DFT results

r2SCAN meta-GGA predicts that Ge on a lattice site (Ge_Ti) (14-fold site) in ω-Ti (substituted fraction x = 1/36) has a substitution energy E_sub of -1.0 eV.

HSE06 hybrid DFT predicts that Ta substituting for Hf in Hf4Co7Ge6 in Im-3m (1 in 8) has a substitution energy E_sub of 1.5 eV.

HSE06 hybrid DFT predicts that Nb-site Ti (Ti_Nb) in Nb1 Ni1 Ru2 in No. 123 (substituted fraction x = 1/8) (remark: doubtful: it includes the strain energy of another functional's geometry) has a substitution energy E_sub of -0.2 eV.

r2SCAN meta-GGA predicts that O-site N (N_O) (next to 1 Mg and 2 Ni) in Mg2 Ni3 O8 in No. 12 (substituted fraction x = 1/16) has a substitution energy E_sub of 3.4 eV.

HSE06 hybrid DFT gives Sc substituting for Al (4-fold site) in Mg2InAl3O8 in C2/m (1 in 6) (remark: doubtful: it includes the strain energy of another functional's geometry) a substitution energy E_sub of -1.0 eV.

DFT (PBEsol) gives Sc-site W (W_Sc) in Co1 Sc1 in No. 221 (substituted fraction x = 1/16) (remark: doubtful) a substitution energy E_sub of 0.8 eV.

rVV10 predicts that Se-site P (P_Se) (site 1 of 6) in Mo3 Nb1 Se6 Te2 in No. 1 (substituted fraction x = 1/12) (remark: doubtful: it relaxed to a cell whose proportions differ from the given one's by over 8%) has a substitution energy E_sub of 1.0 eV.

HSE06 hybrid DFT gives Zr-site Hf (Hf_Zr) (8-fold site) in N1 Si3 Zr5 in No. 193 (substituted fraction x = 1/20) a substitution energy E_sub of 0.1 eV.

PET-OMAD-S (machine-learned potential) gives Cd substituting for Al in In3Al2P5 in C2/m (1 in 6) a substitution energy E_sub of 1.1 eV.

HSE06+D3(BJ) gives Te-site S (S_Te) in Pt1 Te1 in No. 166 (substituted fraction x = 1/14) a substitution energy E_sub of 0.3 eV.

HSE06 hybrid DFT predicts that Au-site Pd (Pd_Au) in Al2 Au1 Zr2 in No. 127 (substituted fraction x = 1/8) (remark: doubtful: it includes the strain energy of another functional's geometry) has a substitution energy E_sub of -0.6 eV.

GAM gives C-site B (B_C) (4-fold site) in C2 Ge6 Si7 Sn1 in No. 8 (substituted fraction x = 1/6) a substitution energy E_sub of -0.6 eV.

optPBE-vdW predicts that Te-site Se (Se_Te) in Au1 Pt2 Te3 in No. 164 (substituted fraction x = 1/18) (remark: doubtful: it includes the strain energy of another functional's geometry) has a substitution energy E_sub of 0.0 eV.

rev-vdW-DF2 gives Ta-site Mo (Mo_Ta) in 2H-TaS₂ (substituted fraction x = 1/8) (remark: doubtful: it includes the strain energy of another functional's geometry) a substitution energy E_sub of 0.7 eV.

r2SCAN meta-GGA predicts that In-site Ca (Ca_In) in thortveitite-type In₂Ge₂O₇ in No. 12 (substituted fraction x = 1/6) has a substitution energy E_sub of -1.2 eV.

r2SCAN meta-GGA predicts that Si-site Sn (Sn_Si) in Pd5 Si2 Y2 in No. 123 (substituted fraction x = 1/8) has a substitution energy E_sub of 1.2 eV.

r2SCAN meta-GGA predicts that O-site S (S_O) (3-fold site) in O4 Sn1 Zn2 in No. 65 (substituted fraction x = 1/16) has a substitution energy E_sub of 3.1 eV.

HSE06 hybrid DFT predicts that Ni-site Si (Si_Ni) in La1 Ni1 O4 Sr1 in No. 107 (substituted fraction x = 1/5) has a substitution energy E_sub of -6.2 eV.

r2SCAN+rVV10 gives Li substituting for Ni in Ru2PtNiAl4 in P4/mmm (1 in 4) a substitution energy E_sub of 1.0 eV.

r2SCAN+SOC predicts that Al-site Sn (Sn_Al) in Al2 Ga2 Rh3 in No. 166 (substituted fraction x = 1/8) (remark: doubtful: it includes the strain energy of another functional's geometry) has a substitution energy E_sub of 1.4 eV.

r2SCAN+rVV10 predicts that Fe-site Bi (Bi_Fe) in Ba2 Fe1 O6 W1 in No. 225 (substituted fraction x = 1/4) (remark: doubtful: the run may have ended in a false, metastable or unconverged electronic or spin state) has a substitution energy E_sub of 3.4 eV.

r2SCAN meta-GGA predicts that W substituting for Nb in CrTa2NbC4 in R3m (1 in 4) has a substitution energy E_sub of 1.7 eV.

r2SCAN meta-GGA gives Ir-site Cu (Cu_Ir) in Al1 Co1 Ir1 Ti1 in No. 216 (substituted fraction x = 1/8) a substitution energy E_sub of 2.2 eV.

DFT-LDA predicts that P-site C (C_P) (site 1 of 5) in As3 Ga7 In1 P5 in No. 6 (substituted fraction x = 1/10) (remark: doubtful: it includes the strain energy of another functional's geometry) has a substitution energy E_sub of 2.9 eV.